Calculated properties

| Formula | Symmetry | System | Theory | Remark | Surface energy [J/m2] | measured |
|---|---|---|---|---|---|---|
| In₂AlN₃ (101̄0) surface | P3̄m1, no. 164 | t_film = 13.6 Å | WC | doubtful: it includes the strain energy of another functional's geometry | 2.06 | - |
| CaNiSi₂ (001) surface | Cmcm, no. 63 | t_film = 7.8 Å | mBEEF | doubtful: it includes the strain energy of another functional's geometry | 1.26 | - |
| TaNiGe (001) surface | Pnma, no. 62 | t_film = 10.7 Å | DFT (PBEsol) | - | 2.70 | - |
| Co₃NiSiGe (100) surface | Pmn2₁, no. 31 | t_film = 7.4 Å | SOGGA | doubtful: it includes the strain energy of another functional's geometry | 2.58 | - |
| La₂AgGa₂ (100) surface | P4/mbm, no. 127 | t_film = 10.6 Å | DFT (r2SCAN) | - | 1.00 | - |
| Al3PAs2 | Imm2 | (010) surface, 17.9 Å film | TPSS | - | 0.74 | - |
| YCoSb₂ (100) surface | P4/nmm, no. 129 | t_film = 8.5 Å | MACE-MPA-0 (machine-learned potential) | - | 0.74 | - |
| SrMn₂F₆ (101̄1) surface | P3̄1m, no. 162 | t_film = 10.5 Å | PET-OMat-S (machine-learned potential) | - | 0.42 | - |
| SrP₂ (001) surface | P2₁/c, no. 14 | t_film = 8.9 Å | DFT (r2SCAN) | doubtful: the cells may differ in a second way, such as a distortion that only some of them made, so their differences needn't come from the stated change | 0.70 | - |
| Rh₅NiIn₆ (001) surface | P2/m, no. 10 | t_film = 20.5 Å | hybrid DFT (HSE06) | doubtful: it includes the strain energy of another functional's geometry | 1.20 | - |
| ordered In₀.₅Al₀.₅Se (010) surface | Cc, no. 9 | t_film = 8.7 Å | HISS | doubtful: it includes the strain energy of another functional's geometry | 0.07 | - |
| NbVB | I4/mmm | (100) surface, 9.9 Å film | DFT (LDA) | doubtful: it includes the strain energy of another functional's geometry | 3.68 | - |
| silicon carbide (010) surface | Amm2, no. 38 | t_film = 12.6 Å | MACE-MPA-0 (machine-learned potential) | - | 1.90 | SiC (hexagonal, P63mc): mean surface energy 3 J/m² |
| CoPtPdNi (100) surface | I4̄m2, no. 119 | t_film = 5.6 Å | SOGGA | doubtful: it includes the strain energy of another functional's geometry | 2.50 | - |
| Rb2PdSSe | Imm2 | (100) surface, 5.6 Å film | DFT (PBEsol) | - | 0.71 | - |
| Ba2NH | P-3m1 | (11-20) surface, 7.7 Å film | WC | doubtful: it includes the strain energy of another functional's geometry | 0.48 | - |